formula, symmetry, method, energy of Ni²⁺'s ³T2 band [eV], energy of Ni²⁺'s ³T1(F) band [eV], energy of Ni²⁺'s ³T1(P) band [eV]
La4Zn3O9, Pnma, NEVPT2, 1.268, 2.20, 3.78
monticellite (CaMgSiO4), -, NEVPT2, 0.982, 1.69, 3.30
MgHfO3, R3c, NEVPT2, 1.009, 1.71, 3.30
CaMg3Si4O12, C2, NEVPT2, 1.015, 1.73, 3.33
rock-salt ZnO, -, NEVPT2, 1.086, 1.85, 3.41
Mg7Al22O40, Cm, NEVPT2, 1.334, 2.25, 3.78
MgHgO2, R-3m, NEVPT2, 1.068, 1.80, 3.40
ZnHfO3, R3c, NEVPT2, 0.981, 1.67, 3.27
La2MgTiO6, P21/c, NEVPT2, 1.104, 1.86, 3.43